Simulation summary

## LaNi6Sn6 in Immm
r²SCAN results
real dielectric function ε_1(633 nm): 2.7
ε_2 at 633 nm: 19

## Hf6PdSe2 in P-62m
r²SCAN results
real dielectric function ε_1(633 nm): -2.1
ε_2 at 633 nm: 23

## ErCo2Si2 in I4/mmm
r²SCAN results
real dielectric function ε_1(633 nm): -3.2
ε_2 at 633 nm: 15

## HfAu4In in C2/m
r²SCAN results
real dielectric function ε_1(633 nm): -0.68
ε_2 at 633 nm: 31

## Nb2NiPd in P4/mmm
r²SCAN results
real dielectric function ε_1(633 nm): -14
ε_2 at 633 nm: 21

## Lu2TlC in P6_3/mmc
r²SCAN results
real dielectric function ε_1(633 nm): -1.1
ε_2 at 633 nm: 12

## Sr3Cu3Zn in Cmcm
r²SCAN results
real dielectric function ε_1(633 nm): -10
ε_2 at 633 nm: 11

## SrPt2CuSi2 in P-3m1
r²SCAN results
real dielectric function ε_1(633 nm): -3.1
ε_2 at 633 nm: 7.6

## SrRh6SiP3 in P-6m2
r²SCAN results
real dielectric function ε_1(633 nm): 4.9
ε_2 at 633 nm: 22

## La6Ge3TeSe2 in C2/m
r2SCAN+rVV10 results
real dielectric function ε_1(633 nm): 5.3
ε_2 at 633 nm: 7.5

## CrNiRuAl in F-43m
r²SCAN results
real dielectric function ε_1(633 nm): 5.3
ε_2 at 633 nm: 23

## LaNi2GaP in P4/nmm
r²SCAN results
real dielectric function ε_1(633 nm): -0.23
ε_2 at 633 nm: 12